AM05 run on Ti2YKO6 (P4/mmm), at p = 1.5 GPa finished: electron effective mass = 0.55 electron masses
GGA-PBEsol run on ZrSrBaGeO6 (F-43m) finished: electron effective mass = 0.43 electron masses
GGA-PBE run on CdZn2Te3 (Imm2) finished: electron effective mass = 0.07 electron masses
PW91 run on LaYO3 (P3m1), at 10 GPa finished: electron effective mass = 1.04 electron masses
r²SCAN run on TaNaSO2 (P4/mmm), under biaxial strain of +2% in the (110) plane finished: electron effective mass = 0.33 electron masses
TPSS run on PtK2H6 (Fm-3m) finished: electron effective mass = 0.61 electron masses
LDA run on AgLiTe (Pnma) finished: electron effective mass = 0.30 electron masses
LDA run on orthorhombic Ti2La2O7 (Cmc2_1), [010], [100] shear strain component = +3.6% finished: electron effective mass = 1.51 electron masses
GGA-PBE run on TiSrO3 (Amm2) finished: electron effective mass = 0.66 electron masses; vs experiment: TiSrO3 (phase not stated): electron mass 5 m_e (1.4e+20 carriers per cm³, 0.3 to 4 K, density-of-states, all ellipsoids, n-type, electronic heat capacity)
LDA run on Ga2CS (P3m1) finished: electron effective mass = 0.38 electron masses
GGA-PBEsol run on GaLiSTe (Aem2) (remark: doubtful) finished: electron effective mass = 0.31 electron masses
GGA-PBE run on ordered Mg0.5Cd0.5S (R-3m), -2.4% axial strain in the [11-20] direction (remark: doubtful) finished: electron effective mass = 0.29 electron masses
r²SCAN run on NaHTeO4 (P21/c) finished: electron effective mass = 0.56 electron masses
GGA-PBE run on HfZnO3 (R3c) finished: electron effective mass = 0.40 electron masses
GGA-PBEsol run on monoclinic WO3 (P21/c) (remark: doubtful) finished: electron effective mass = 0.44 electron masses; vs experiment: electron mass 0.9 m_e (298 K, approximate value)
r²SCAN run on Rb4ZnHgCl8 (Pm), on the lattice of Cs4ZnHgCl8 finished: electron effective mass = 0.93 electron masses
rev-vdW-DF2 run on HfSi3O8 (P2/m), using the GeSi3O8 cell parameters finished: electron effective mass = 0.85 electron masses
r²SCAN run on Nb2LiNaO6 (R3), under biaxial strain of +1% in the (0001) plane finished: electron effective mass = 1.17 electron masses
GGA-PBE run on Tl2FBr (P4/mmm) finished: electron effective mass = 0.41 electron masses
GFN1-xTB (tight binding) run on MoWS2Se2 (P3m1), under biaxial strain of -0.75% in the (0001) plane (remark: doubtful) finished: electron effective mass = 1.00 electron masses
GGA-PBE run on Zn3CdS2Te2 (P-4m2), under biaxial strain of +1.6% in the (001) plane finished: electron effective mass = 0.09 electron masses
GGA-PBEsol run on InAlO3 (C2/m) finished: electron effective mass = 0.26 electron masses
GGA-PBE run on cubic ZrO2 (Fm-3m) finished: electron effective mass = 0.82 electron masses
GGA-PBEsol run on TaScSr2O6 (P4/mmm) (remark: doubtful) finished: electron effective mass = 0.43 electron masses
GLLB-SC run on GaPSe4 (I-4) finished: electron effective mass = 0.80 electron masses
PBE+D3 run on ordered Sn0.25Si0.75O2 (Immm) finished: electron effective mass = 0.34 electron masses
LDA run on GaAl2As3 (P3m1), +1.6% uniaxial strain along [1-100], other dimensions held finished: electron effective mass = 0.07 electron masses
GGA-PBEsol run on ordered AlP0.4As0.6 (R3m), using the Ga5P2As3 cell parameters finished: electron effective mass = 0.32 electron masses
GGA-PBEsol run on Ga2InN3 (P3m1), under biaxial strain of +2% in the (0001) plane finished: electron effective mass = 0.07 electron masses
GGA-PBE run on SnCdSe2, sheet, +3% uniaxial strain along a shortest lattice vector, other dimensions held finished: electron effective mass = 0.35 electron masses
vdW-DF2 run on Lu2TaNbO8 (P2) finished: electron effective mass = 4.26 electron masses
SCAN run on ferroelectric NbLiO3 (R3c), under biaxial strain of +0.75% in the (0001) plane (remark: doubtful) finished: electron effective mass = 1.10 electron masses